[r2SCAN meta-GGA] non-crystalline InGaZnO4 formed by cooling at 270 kelvin per picosecond, interstitial H (charge 0; as H on metal; nearest metals Zn at 1.7 Å, Ga at 2.4 Å, Zn at 2.5 Å, Ga at 2.8 Å and In at 3.0 Å) (remark: not checked against measurements; a learned potential made the glass; the structure isn't a minimum in HSE06; this form is never the stable one in HSE06): standard deviation of the full EPR spectrum due to In, Ga and H hyperfine splittings = 17.9 mT, second-moment width √M2 of the full In, Ga and H ESR hyperfine envelope omitting the nucleus with the largest share of M2 = 7.6 mT, spin participation ratio (as a fraction of a cell of about 170 atoms) = 0.033
[rev-vdW-DF2] atomic molybdenum on the Mo(110) surface precovered with fluorine at 10.7 atoms/nm², slab area 1.12 × 10⁻¹⁴ cm² per cell (remark: the layer rearranges into a higher form than its reference, and a lower one may exist; the layer has a lower arrangement that the search missed): Bader net charge Q_ads = 0.04 e, adsorption-induced work function change = -0.16 eV, harmonic ν_max of the adsorbate = 240 cm⁻¹
[HISS] 4H-CSi, silicon-site cadmium, Si(h) site, total magnetization 3 μ_B (q = +1) and 2 μ_B (q = 0) (remark: such barriers missed their lab check, and real ones can be far lower): classical hole capture barrier at charge 0 from the configuration coordinate diagram = 0.18 eV, Marcus barrier for hole capture in charge state 0 = 0.13 eV
[optB88-vdW//rev-vdW-DF2] reaction RuCl2(CO)3(g) + 2/3 SiH3CH3(g) → Ru(s) + 2/3 SiCl3CH3(g) + 3 CO(g) + H2(g) (remark: this method missed its lab check, putting depositions too far uphill): reaction energy without zero-point or thermal corrections = 0.49 eV, reaction free energy ΔG(T = 200 °C, pi = 1 bar for each gas) = -1.54 eV, reaction free energy ΔG(T = 300 °C, pi = 1 bar for each gas) = -1.91 eV, reaction free energy ΔG(T = 400 °C, pi = 1 bar for each gas) = -2.29 eV
[binary-encounter-Bethe (BEB) theory on Hartree-Fock orbitals with an ωB97M-V threshold] gaseous RhCp(CNMe), name: (cyclopentadienyl)(methyl isocyanide)rhodium (remark: not checked against measurements; Hartree-Fock's electronic state may differ from DFT's; a ground state's spin is unsure): electron-impact ionization rate constant (Maxwellian EEDF, Te = 2 eV) = 1.8e-15 m³/s, electron-impact ionization rate constant (Maxwellian EEDF, Te = 3 eV) = 9e-15 m³/s, electron-impact ionization rate constant (Maxwellian EEDF, Te = 5 eV) = 4.2e-14 m³/s, electron-impact ionization rate constant (Maxwellian EEDF, Te = 10 eV) = 1.8e-13 m³/s
[HSE06 hybrid DFT] Si, silicon vacancy next to a substitutional tellurium atom, charge +1, spin 1/2, about Cs symmetry, nucleus: Si with 4 Si at 2.35 to 2.36 Å, 5.91 Å from the atom with the most spin, mean of 2 alike (remark: the isotropic part lacks core polarization): smallest-magnitude principal value of the ²⁹Si hyperfine tensor = -8.69 MHz, intermediate-magnitude principal value of the ²⁹Si hyperfine tensor = -9.12 MHz, ²⁹Si principal hyperfine coupling constant of largest magnitude = -14.9 MHz
[scalar-relativistic PBE0] isolated Rb⁰–Ba⁰ atom pair, lowest state found, classical two-body scattering using the repulsive portion of V(R), COM collision energy (remark: not checked against measurements): transport cross-section σtr at E = 100 eV = 6.10 Å², transport cross-section σtr at E = 300 eV = 3.62 Å², transport cross-section σtr at E = 1000 eV = 1.89 Å², transport cross-section σtr at E = 3000 eV = 0.998 Å²
[a mean-field microkinetic model on RPBE//rev-vdW-DF2 (worse than guessing on published processes)] three-step thermal Al3Ti ALD on Al-terminated Al3Ti(110) (pulse sequence Ti(CH3CH(CH3)O)4 → AlCl3 → H2), doses: 10 Pa for 2 s then 100 Pa for 10 s then 100 Pa for 10 s, with 5 s purges (remark: this model missed its lab check; the model has no sink for the precursor's carbon, so any that stays limits growth; saturation is unsure, as dense layers rebuild the surface; etching; that may be false, as this functional puts deposition too far uphill; the amount may depend on the film's assumed reach): net GPC (Al, 300 °C) = -11 atoms/nm², net GPC (Ti, 300 °C) = -3.8 atoms/nm², net GPC (Al, 400 °C) = -11 atoms/nm², net GPC (Ti, 400 °C) = -3.8 atoms/nm²
[scalar-relativistic r2SCAN] isolated Cu⁰–Bi⁰ atom pair, stationary Cu atom bombarded by Bi at the stated lab energy, classical treatment, repulsive wall only, lowest state found (remark: not checked against measurements): stopping cross section due to elastic nuclear collisions at 429 eV = 727 eV Å², stopping cross section due to elastic nuclear collisions at 1287 eV = 1420 eV Å², stopping cross section due to elastic nuclear collisions at 4289 eV = 2680 eV Å², stopping cross section due to elastic nuclear collisions at 12866 eV = 4450 eV Å²
[transition-state theory on rev-vdW-DF2//r2SCAN+rVV10] amorphous Si3N4 with 4.3 NH2 and 4.3 NH per nm², MoCl5 adsorbed on a full inhibitor layer of HCOOH (bound by HCOOH + NH2* → CHO2* + NH3; 4.3 per nm²), less one molecule per cell,, 1.16 nm² cell (remark: not checked against measurements; one patch of a glass that a learned potential made; the slab has a lower form; with estimated vibrations): activation energy for molecular desorption from the Arrhenius equation at 400 °C = 1.12 eV, base-10 logarithm of the rate constant for desorption of the intact molecule in s⁻¹ at 250 °C = 6.8, base-10 logarithm of the rate constant for desorption of the intact molecule in s⁻¹ at 400 °C = 9.2, base-10 logarithm of the rate constant for desorption of the intact molecule in s⁻¹ at 550 °C = 10.7
[HISS] alpha-quartz SiO2 (space group P3221), interstitial K, net spin 1 μB at charge 0 and 0 μB at charge -1, in a metastable form at charge -1 (remark: one charge is never the lowest (negative U); one vibration describes it poorly; such values missed their lab check): S (q = 0, from the q = -1 geometry) = 100, ħΩ (charge 0, 0/-1 configuration coordinate) = 34 meV, S (q = -1, from the q = 0 geometry) = 40, ħΩ (charge -1, 0/-1 configuration coordinate) = 52 meV, full width at half maximum of the emission band at 0 K for hole capture at charge -1 = 0.62 eV
[PBE0-D3(BJ)//ωB97X-D3(BJ)] fragmentation of an isolated GaH2(OH2) molecule into GaH2⁻ and H2O upon electron attachment (remark: not checked against measurements): reaction threshold energy from thermochemistry at 0 K = -0.74 eV
[r2SCAN+rVV10] fluorinated (111) facet of bixbyite-phase In2O3 with 3.4 bridge-bonded F per nm², etch step *InF2 + HF(g) → *InF2-F + H (on 1 O) (HF splitting its H-F bond), simulation box with 1.78 nm² in-plane area (remark: charges from the smooth valence density): summed Bader partial charge of the atoms supplied by the gas (after reaction, before product desorption) = -0.04 e
[ωB97M-V without VV10//ωB97X-D3(BJ)] gaseous Mg(NH2)(OtBu), name: amido(tert-butoxo)magnesium (remark: not checked against measurements): isotropic static electronic polarizability = 13.0 Å^3
[HSE06 (relaxed in HSE06)] substitutional nitrogen impurity (N_O) in amorphous In-Ga-Zn-O of composition In:Ga:Zn = 4:2:3, O site, defect-free cell: d(O–Ga) = 1.82 Å, d(O–Zn) = 1.97, 2.02 Å, d(O–In) = 2.26 Å (remark: a learned potential made the glass; not checked against measurements, and a related check on crystals missed; one site in one model): reaction energy Er for occupying the vacant O site from ½N2 (charge state going from 0 to -1, electron chemical potential at the CBM, negative if downhill) = 0.48 eV, reaction energy Er for occupying the vacant O site from ½N2 (charge state going from +2 to -1, electron chemical potential at the CBM, negative if downhill) = 0.82 eV
[scalar-relativistic Hartree-Fock] an isolated pair of neutral K and Sr atoms, lowest electronic state found, relative to the separate atoms (remark: not checked against measurements): interatomic potential at 0.25 Å = 7893.3 eV, interatomic potential at 0.3 Å = 5177.5 eV, interatomic potential at 0.35 Å = 3608.5 eV, interatomic potential at 0.4 Å = 2573.8 eV, interatomic potential at 0.45 Å = 1824.7 eV, interatomic potential at 0.5 Å = 1332.4 eV